Simulation summary

According to r2SCAN+SOC, ZrSiTe [P4/nmm] (r2SCAN structure) (remark: without dispersion, so weakly bound layers or chains may lie too far apart) has a ballistic conductance per unit area across the (001) plane of 0.0732 ×10¹⁵ S/m², a ballistic conductance per unit area across the (100) plane of 0.318 ×10¹⁵ S/m², a ballistic conductance per unit area across the (110) plane of 0.302 ×10¹⁵ S/m², a ballistic conductance per unit area across the (101) plane of 0.302 ×10¹⁵ S/m² and a ballistic conductance per unit area across the (111) plane of 0.293 ×10¹⁵ S/m².
According to r2SCAN+SOC, Al3LuNi2 [P6/mmm, No. 191] (r2SCAN lattice parameters and atomic positions) has a ballistic conductance per unit area across the (0001) plane of 0.495 ×10¹⁵ S/m², a ballistic conductance per unit area across the (10-10) plane of 0.424 ×10¹⁵ S/m², a ballistic conductance per unit area across the (11-20) plane of 0.421 ×10¹⁵ S/m² and a ballistic conductance per unit area across the (10-11) plane of 0.508 ×10¹⁵ S/m².